According to LAK on r2SCAN geometries, an In atom (bonded to 6 O at 2.16 to 2.43 Å) in non-crystalline In–Ga–Zn oxide with [In]:[Ga]:[Zn] = 2:1:3 (defect-free, quenched sample 4) (remark: such values missed their lab check, which had only other elements; a learned potential made the glass) has an indium-115 quadrupolar coupling C_Q of 211 MHz. At the DFT-r2SCAN level, an In atom (bonded to 5 O; 2.86 Å from the defect) at interstitial H (charge -1; as a hydroxyl; nearest metals Ga at 2.5 Å, In at 2.7 Å, In at 2.9 Å, In at 2.9 Å and In at 2.9 Å) in non-crystalline In–Ga–Zn oxide with [In]:[Ga]:[Zn] = 10:1:1 (remark: such values missed their lab check, which had only other elements; a learned potential made the glass; metals trap two of the electrons, and in HSE06 such forms are almost never as stable as charge +1) shows an indium-115 quadrupolar coupling C_Q of 186 MHz and an electric-field-gradient (EFG) asymmetry η of 0.73. At the HSE06 on r2SCAN geometries level, an In atom (with a share of the trapped electrons; neighbours O at 2.09, 2.09, 2.14 and 2.63 Å; nearest metal In at 2.88 Å; 2.19 Å from the defect) at an O vacancy (charge 0; the missing O was bonded to 4 In; nearest metals In at 1.7 Å, In at 2.2 Å, In at 2.3 Å, In at 2.6 Å and In at 3.8 Å) in amorphous In2O3 (remark: such values missed their lab check, which had only other elements; a learned potential made the glass; it may ionize in a larger cell; includes a lasting rearrangement of the glass) shows an indium-115 quadrupolar coupling C_Q of 236 MHz and an electric-field-gradient (EFG) asymmetry η of 0.72. At the r2SCAN with semicore states level, an In atom (bonded to 5 O at 2.08 to 2.26 Å) in amorphous InGaO_x (In/Ga = 2/1) (defect-free, quenched sample 6) (remark: such values missed their lab check, which had only other elements; a learned potential made the glass; the sign means little, as η is near 1) shows an indium-115 quadrupolar coupling C_Q of 203 MHz. According to r2SCAN with semicore states, an In atom (bonded to 6 O at 2.14 to 2.32 Å) in amorphous InZnO_x (In/Zn = 2/1) (defect-free, quenched sample 6) (remark: such values missed their lab check, which had only other elements; a learned potential made the glass) has an indium-115 quadrupolar coupling C_Q of 192 MHz. At the DFT-r2SCAN level, an In atom (bonded to 6 O; 3.71 Å from the defect) at interstitial H (charge -1; as a hydroxyl; nearest metals Zn at 2.2 Å, In at 2.4 Å, Zn at 2.4 Å, Zn at 2.7 Å and Zn at 3.0 Å) in non-crystalline In–Ga–Zn oxide with [In]:[Ga]:[Zn] = 1:1:2 (remark: such values missed their lab check, which had only other elements; a learned potential made the glass; it may ionize in a larger cell; metals trap two of the electrons, and in HSE06 such forms are almost never as stable as charge +1) shows an indium-115 quadrupolar coupling C_Q of 128 MHz and an electric-field-gradient (EFG) asymmetry η of 0.71. According to LAK on r2SCAN geometries, an In atom (bonded to 6 O; to 5 O without the defect; 3.73 Å from the defect) at interstitial H (charge -1; as a hydroxyl; nearest metals Ga at 2.6 Å, In at 2.6 Å, In at 2.6 Å, Ga at 3.1 Å and In at 3.2 Å) in amorphous InGaO_x (In/Ga = 1/1) (remark: such values missed their lab check, which had only other elements; a learned potential made the glass; it may ionize in a larger cell; metals trap two of the electrons, and in HSE06 such forms are almost never as stable as charge +1; includes a lasting rearrangement of the glass) has an indium-115 quadrupolar coupling C_Q of 383 MHz. At the LAK on r2SCAN geometries level, an In atom (bonded to 4 O at 2.06 to 2.14 Å) in non-crystalline In–Ga–Zn oxide with [In]:[Ga]:[Zn] = 2:3:1 (defect-free, quenched sample 7) (remark: such values missed their lab check, which had only other elements; a learned potential made the glass) shows an indium-115 quadrupolar coupling C_Q of -170 MHz. According to LAK on r2SCAN geometries, an In atom (bonded to 6 O; 4.00 Å from the defect) at an O vacancy holding one H (charge -1; as H on metal; the missing O was bonded to 2 In, 1 Ga and 1 Zn; nearest metals Zn at 2.0 Å, Ga at 2.1 Å, In at 2.3 Å, In at 2.5 Å and In at 3.2 Å) in amorphous In-Ga-Zn oxide (In:Ga:Zn = 3:1:1) (remark: such values missed their lab check, which had only other elements; a learned potential made the glass; it may ionize in a larger cell; metals trap two of the electrons, and in HSE06 such forms are almost never as stable as charge +1; the sign means little, as η is near 1) has an indium-115 quadrupolar coupling C_Q of -275 MHz. According to LAK on r2SCAN geometries, an In atom (bonded to 6 O; 2.89 Å from the defect) at an O vacancy holding one H (charge -1; as H on metal; the missing O was bonded to 2 Ga and 1 Zn; nearest metals Ga at 1.5 Å, Ga at 1.5 Å, Zn at 2.0 Å, Zn at 3.8 Å and In at 3.8 Å) in InGaZnO$_{4}$ in the amorphous state (remark: such values missed their lab check, which had only other elements; a learned potential made the glass; metals trap two of the electrons, and in HSE06 such forms are almost never as stable as charge +1) has an indium-115 quadrupolar coupling C_Q of 153 MHz. According to LAK on r2SCAN geometries, an In atom (bonded to 5 O; 3.88 Å from the defect) at an O vacancy (charge +2; the missing O was bonded to 2 In and 2 Zn; nearest metals In at 2.4 Å, In at 2.7 Å, Zn at 2.7 Å, Zn at 2.7 Å and Zn at 2.7 Å) in amorphous In-Zn oxide (In:Zn = 1:1) (remark: such values missed their lab check, which had only other elements; a learned potential made the glass) has an indium-115 quadrupolar coupling C_Q of 287 MHz. According to LAK on r2SCAN geometries, an In atom (bonded to 6 O at 2.13 to 2.21 Å) in non-crystalline In–Ga–Zn oxide with [In]:[Ga]:[Zn] = 5:1:6 (defect-free, quenched sample 6) (remark: such values missed their lab check, which had only other elements; a learned potential made the glass) has an indium-115 quadrupolar coupling C_Q of 118 MHz.